First-principles data

DFT (r2SCAN) run on YCr6Ge6 [Amm2], (100) surface, ending in 2 Ge over Ge finished: workfunction = 5.0 eV
DFT (r2SCAN) run on InNd2Ni2 [#127], (110) surface, a half-occupied layer of Nd termination above 2 In finished: workfunction = 3.6 eV
r2SCAN+rVV10 run on Bi4O3Sr10 [#139], (101) surface, SrO termination above Sr, SrO and Sr finished: workfunction = 2.8 eV
DFT (r2SCAN) run on A15 IrMo3, (100) surface, a half-occupied layer of Mo termination above Mo2Ir finished: workfunction = 4.5 eV
DFT (r2SCAN) run on delta′-niobium mononitride, (10-10) surface, Nb termination above 2 N finished: workfunction = 3.7 eV; vs expt.: NbN (phase not stated): work function = 3.92 eV
DFT (r2SCAN) run on Nb4O12Sr3 [#204], (211) surface, O (out of 3 O) termination above O finished: workfunction = 3.0 eV
DFT (r2SCAN) run on Al3Cu2FeHfZr2 [#38], (011) surface, Cu termination above Zr finished: workfunction = 3.9 eV
DFT (r2SCAN) run on CMoV [#156], (10-10) surface, V termination above C finished: workfunction = 3.3 eV
DFT (r2SCAN) run on LaRh2Si2 [#139], (103) surface, Rh termination above Si finished: workfunction = 3.7 eV
DFT (r2SCAN) run on In3Ru [#136], (001) surface, In termination above In finished: workfunction = 3.7 eV
DFT (r2SCAN) run on As2Mn3SiTi3 [#189], (0001) surface, Mn3As2 termination above Ti3Si finished: workfunction = 4.2 eV
DFT (r2SCAN) run on InNi2Pr [#51], (100) surface, a half-occupied layer of Ni termination above PrNiIn finished: workfunction = 3.6 eV